Simulation summary

Bi2SbTe3 (P-3m1) / DFT-r2SCAN / shear modulus 15 GPa / Young's modulus 36 GPa
MoZn6 (Fm-3m) / DFT-r2SCAN / shear modulus 52 GPa / Young's modulus 134 GPa